Calculations on the decomposition of the AlF adsorbate to Al and F adatoms on iridium (111) with optB88-vdW//rev-vdW-DF2 (remark: this method puts whole depositions too far uphill) yield a ΔE_rxn (species adsorbed separately) of 2.37 eV.
With rev-vdW-DF2, we obtain for the surface reaction WOF4* + Zn* ⟶ WOF3* + ZnF* on the W(110) slab (remark: this method puts whole depositions too far uphill) a ΔE_rxn (species adsorbed separately) of -0.49 eV.
With rev-vdW-DF2//r²SCAN+rVV10, we obtain for the reaction O-H* + Hf(NMe2)4 → O-Hf(NMe2)3* + HNMe2 (Hf(NMe2)4 = tetrakis(dimethylamido)hafnium) at a full inhibitor layer of aniline (bound by aniline + OH* → C6H6N* + H2O; 2.3 per nm²) on hydroxylated monoclinic ZrO2(-111) with 4.5 bridging OH nm⁻² (1.33 nm² supercell) (remark: not checked against measurements) a reaction energy to the adsorbed products, relative to the separated reactants of -1.19 eV and a ΔEr for non-interacting reactants going to non-interacting products of -0.84 eV.
With rev-vdW-DF2, we obtain for the formation of SiCl3* and an adsorbed hydrogen atom from SiHCl3* on silicon-terminated C49-type TiSi2(021) (Miller indices for a < c < b) (remark: not checked against measurements) a ΔE_rxn (species adsorbed separately) of -0.87 eV.
With r²SCAN+rVV10, we obtain for the reaction Ru(chd)(CO)3 → C9H7O3Ru* + H* (by C-H scission; Ru(chd)(CO)3 = tricarbonyl(1,3-cyclohexadiene)ruthenium) at a full inhibitor layer of butanethiol (bound by BuSH → C4H9S* + ½ H2; 5.7 per nm²), less one molecule per cell, on clean Ru(0001) surface (1.57 nm² supercell) (remark: not checked against measurements; a product has no bond to the surface, and might desorb) a reaction energy to the adsorbed products, relative to the separated reactants of 0.49 eV.
Calculations on the surface reaction C2H4* + O* ⟶ CH2CH* + OH* on the Ni(111) slab with r²SCAN+rVV10//rev-vdW-DF2 (remark: not checked against measurements) yield a ΔE_rxn (species adsorbed separately) of 0.08 eV.
With r²SCAN+rVV10//rev-vdW-DF2, we obtain for Cl loss from MoOCl* to give MoO* and Cl* on the Si-terminated (10-11) facet of hexagonal-phase MoSi2 (remark: this method puts whole depositions too far uphill) a ΔE_rxn (species adsorbed separately) of 0.24 eV.
Calculations on the reaction Si-N + NH3 → Si-NH2 + H-N of one molecule with one Si-N bond in H-containing amorphous SiOCN (11 at.% H, simulated as Si40O40N18C10H14) (at one 1.75 Å bond picked for a low transition state and for a low product, with the attacked Si bonded to 2 O and 2 N, and the leaving N to 3 Si at angles of 125° and 126° to the bond) with rev-vdW-DF2 on r²SCAN+rVV10 geometries (remark: the same calculation in r2SCAN+rVV10 missed its lab check on reaction energies; the glass is a bond-switching model) yield a reaction energy ΔE referenced to the isolated molecule and the bare glass, negative if favorable of -0.86 eV.
With RPBE//r²SCAN+rVV10, we obtain for the reaction Sn (second layer) + Si (top layer) → Sn (top layer) + Si (second layer) (direct exchange between the top two layers; the two bonded atoms swap places directly, with no adatom or vacancy to help) on clean Si(001)-2×1, strained by −3.0% in its plane (2.22 nm² cell) (remark: not checked against measurements) an E_rxn of -0.89 eV.
Calculations on the reaction N-H* + HfCl4 → N-HfCl3* + HCl on β-Si3N4(0001) with 6.0 Si-H and 6.0 NH per nm² (1.50 nm² cell) with HSE06-D3(BJ)//r²SCAN+rVV10 (remark: not checked against measurements) yield a ΔEr for non-interacting reactants going to non-interacting products of -0.04 eV.
Calculations on the surface reaction CH3CO_ads → CH3C_ads + O_ads on single-crystal Cu(111) with r²SCAN+rVV10//rev-vdW-DF2 (remark: not checked against measurements) yield a ΔE_rxn (species adsorbed separately) of 0.71 eV.
Calculations on the reaction O-H* + O-SiHCl2* → (O)2SiHCl* + HCl (later ligand exchange; following O-H* + SiHCl3 → O-SiHCl2* + HCl; the grafted Si is bonded to one O of the surface) on amorphous InGaZnO4 with 6.9 OH per nm² (1.16 nm² cell) with HSE06-D3(BJ)//r²SCAN+rVV10 (remark: not checked against measurements; may be largely strain; one patch of a glass that a learned potential made) yield an energy of reaction to the separated products of 0.25 eV, a pre-desorption reaction energy (to adsorbed products) of -0.23 eV and a desorption energy of the gaseous product of 0.48 eV.
With optB88-vdW//r²SCAN+rVV10, we obtain for the reaction [C5H7O2]* + Ru(EtCp)2 → EtCp* + [C5H7O2]Ru(EtCp)* (Ru(EtCp)2 = bis(ethylcyclopentadienyl)ruthenium) at a full inhibitor layer of acetylacetone (enol) (bound by Hacac + OH* → C5H7O2* + H2O; 3.1 per nm²) on a-Ta2O5 with an OH site density of 4.7 sites/nm² (1.27 nm² supercell) (remark: not checked against measurements; one patch of a glass that a learned potential made; the slab has a lower form) a reaction energy to the adsorbed products, relative to the separated reactants of 2.24 eV.
Calculations on the reaction MoCl5 → MoCl4* + Cl* at a full inhibitor layer of bis(dimethylamino)dimethylsilane (bound by SiMe2(NMe2)2 + H* → SiC4H12N* + C2H7N; 2.0 per nm²), less one molecule per cell, on a-TiO2 with an OH site density of 4.1 sites/nm² (1.46 nm² supercell) with r²SCAN+rVV10 (remark: not checked against measurements; a product has no bond to the surface, and might desorb; one patch of a glass that a learned potential made) yield a reaction energy to the adsorbed products, relative to the separated reactants of -1.72 eV.
With PBE0-D3(BJ) on r²SCAN+rVV10 geometries, we obtain for the reaction Sr-O + H2O → Sr-OH + H-O of one molecule with one Sr-O bond in SrTiO3 in non-crystalline form (site: one bond selected for low TS energy, length: 2.63 Å, attacked Sr neighbours: 7 O, leaving O neighbours: 1 Ti + 3 Sr, angles to the bond at O: 90°, 118°, 145°) (remark: the same calculation in r2SCAN+rVV10 missed its lab check on reaction energies; a learned potential made the glass; other bonds change too; the search is unsure in glasses with a metal; the attacked bond doesn't fully break) a reaction energy ΔE referenced to the isolated molecule and the bare glass, negative if favorable of -1.12 eV.
Calculations on the elementary step Si3H8* + * → SiH3SiH2SiH2* + H* on NbSi2(10-12) with Si termination with optB88-vdW//rev-vdW-DF2 (remark: not checked against measurements) yield a ΔE_rxn (species adsorbed separately) of -0.91 eV.
Calculations on NH3* dissociation to NH2* + H* on the CoAl(110) surface exposing both Al and Co with rev-vdW-DF2 (remark: not checked against measurements) yield a ΔE_rxn (species adsorbed separately) of -0.41 eV.
With ωB97M-V//r²SCAN+rVV10 with a CCSD(T) cluster correction, we obtain for the reaction PHC(CH3)3* → PH2* + CH2C(CH3)2(g) (β-hydride elimination; the group's β H atom goes to the P atom that bore the alkyl) at the two atoms of one dimer (Ge-PHC(CH3)3 and Ge-H) on otherwise H-covered Si(001)-2×1, with its top layer of Ge (2.36 nm² cell) (remark: not checked against measurements) an energy of reaction to the separated products of 1.20 eV, a pre-desorption reaction energy (to adsorbed products) of 0.97 eV and a desorption energy of the gaseous product of 0.23 eV.
With rev-vdW-DF2, we obtain for the surface reaction CFO_ads → CO_ads + F_ads on single-crystal Rh(211) (remark: not checked against measurements) a ΔE_rxn (species adsorbed separately) of -1.15 eV.
With r²SCAN+rVV10, we obtain for the reaction Ru(chd)(CO)3 → Ru(CO)3* + chd* (Ru(chd)(CO)3 = tricarbonyl(1,3-cyclohexadiene)ruthenium) on clean Mo(110) surface (1.12 nm² supercell) (remark: not checked against measurements) a ΔEr for forming the adsorbed products from the non-interacting reactants, with the surface annealed of -6.16 eV.
Calculations on the formation of Al(N(CH3)2)3Br* and ScBr2* from Al(N(CH3)2)3* and ScBr3* on the Al/Sc termination of Al3Sc(111) with rev-vdW-DF2 (remark: this method puts whole depositions too far uphill) yield a ΔE_rxn (species adsorbed separately) of 0.79 eV.
With r²SCAN+rVV10//rev-vdW-DF2, we obtain for scission of surface-bound Ti(NH2)F3 into surface-bound TiF3 and NH2 on the N/Ti termination of TiN(100) (remark: this method puts whole depositions too far uphill) a ΔE_rxn (species adsorbed separately) of 1.93 eV.
With ωB97M-V//r²SCAN+rVV10, we obtain for the etch step Br2(g) → Br (on 1 Hf) + Br (on 2 Hf and 1 O) (Br2 breaking its Br-Br bond) on clean amorphous HfO2 surface (1.19 nm² surface cell) (remark: not checked against measurements; one patch of a glass that a learned potential made) a reaction energy ΔEr from the isolated reactants to the product of -1.19 eV.
With r²SCAN+rVV10, we obtain for the reaction O-Zr(C5H5)(NMe2)2* → O-ZrH(C5H5)(NMe2)* + MeN=CH2 (β-hydride elimination; following O-H* + ZrCp(NMe2)3 → O-Zr(C5H5)(NMe2)2* + HNMe2; the grafted Zr is bonded to one O of the surface) on OH-terminated α-cristobalite SiO2(101), 4.9 single SiOH/nm² (1.63 nm² surface cell) (remark: not checked against measurements) an energy of reaction to the separated products of 2.45 eV, an energy change of reaction to the separated products at the most favorable site identified of 2.35 eV, a pre-desorption reaction energy (to adsorbed products) of 1.76 eV and a desorption energy of the gaseous product of 0.69 eV.